| formula | space group | functional | result | experiment |
|---|---|---|---|---|
| diamond-cubic Ge | Fd-3m | PET-OMAD-S (machine-learned potential) | isotropic shear modulus μ (Hill approximation) 39.38 GPa; Young's modulus E in the Hill approximation 98.09 GPa; second-order elastic constant C11 101.9 GPa; second-order elastic constant C12 45.32 GPa; second-order elastic constant C44 49.13 GPa; Poisson's ratio (Voigt–Reuss–Hill average) 0.245 | shear modulus = 55 GPa (polycrystal, 298 K), Young's modulus = 132 GPa, C11 = 124 GPa (diamond, 298 K, ultrasound), C12 = 48.3 GPa (single crystal, 298 K, adiabatic), C44 = 66.66 GPa (single crystal, 298 K), Poisson's ratio = 0.27 (298 K) |
| Ti3VC2N2 | Cm, No. 8 | GFN1-xTB (tight binding) | isotropic shear modulus μ (Hill approximation) 122.1 GPa; Young's modulus E in the Hill approximation 314.7 GPa | - |
| tungsten aluminum nitride W2AlN | P6_3/mmc, No. 194 | PET-OMat-S (machine-learned potential) | isotropic shear modulus μ (Hill approximation) 110.8 GPa; Young's modulus E in the Hill approximation 288.4 GPa; second-order elastic constant C11 400.1 GPa; second-order elastic constant C12 223.8 GPa; second-order elastic constant C13 116.4 GPa; second-order elastic constant C33 470.0 GPa | - |
| gallium aluminum phosphide Ga2AlP3 | I-4m2, No. 119 | GGA-PBEsol | isotropic shear modulus μ (Hill approximation) 50.57 GPa; Young's modulus E in the Hill approximation 126.7 GPa; second-order elastic constant C11 162.5 GPa; second-order elastic constant C12 32.18 GPa; second-order elastic constant C13 62.18 GPa | - |